The (11-20) surface of trigonal Na2PdC2 (No. 164) (4.5 Å thick film) was studied in LDA, where its electron affinity χ equals 2.25 eV. A sheet of 1T-HfS2 (P-3m1) (2 layers) was studied in MS2, where its electron affinity χ equals 5.23 eV. Within PBEsol+D3(BJ), a 2D form of BiSb3Te4Se2 is found to have an electron affinity χ of 4.19 eV. Within PBEsol, the (100) surface of orthorhombic CsRbO2 (No. 44) (4.2 Å thick film) is found to have an electron affinity χ of 0.90 eV. The (100) surface of tetragonal KLaTi2O6 (No. 121) (5.5 Å thick film) was studied in PBE, where its electron affinity χ equals 1.96 eV. The (11-20) surface of CuPt-ordered AlGaAs2 (No. 160) (6.1 Å thick film) was studied in WC, where its electron affinity χ equals 4.83 eV. The (11-20) surface of trigonal LiGaS2 (No. 156) (11.4 Å thick film) was studied in PBE0@PBE, where its electron affinity χ equals 3.53 eV. Within r2SCAN+rVV10+SOC, the (010) surface of orthorhombic InI (No. 63) (6.2 Å thick film) is found to have an electron affinity χ of 2.55 eV.